Calculated properties

r²SCAN gives Ir3Ni in #139 a 3d orbital population per Ni atom (occupied states) of 8.7, an E_F-referenced center of mass of the occupied Ni 3d partial DOS of -2.38 eV, a 5d orbital population per Ir atom (occupied states) of 7.9 and an E_F-referenced center of mass of the occupied Ir 5d partial DOS of -3.74 eV.
r²SCAN gives SrKBO3 in #194 a 3p orbital population per K atom (occupied states) of 6.0, a K 3p-band center vs. VBM (occupied states) of -12.66 eV, a 2p orbital population per B atom (occupied states) of 1.1, a B 2p-band center vs. VBM (occupied states) of -4.08 eV, a 2p orbital population per O atom (occupied states) of 5.1 and an O 2p-band center vs. VBM (occupied states) of -2.47 eV.
r²SCAN gives SrPd2P in Pnma a 4d orbital population per Pd atom (occupied states) of 9.4, an E_F-referenced center of mass of the occupied Pd 4d partial DOS of -3.13 eV, a 3p orbital population per P atom (occupied states) of 4.0 and an E_F-referenced center of mass of the occupied P 3p partial DOS of -3.83 eV.
r²SCAN gives W2CaSi2C in #123 a 5d orbital population per W atom (occupied states) of 5.1, an E_F-referenced center of mass of the occupied W 5d partial DOS of -3.40 eV, a 3p orbital population per Si atom (occupied states) of 3.1, an E_F-referenced center of mass of the occupied Si 3p partial DOS of -3.73 eV, a 2p orbital population per C atom (occupied states) of 3.3 and an E_F-referenced center of mass of the occupied C 2p partial DOS of -4.68 eV.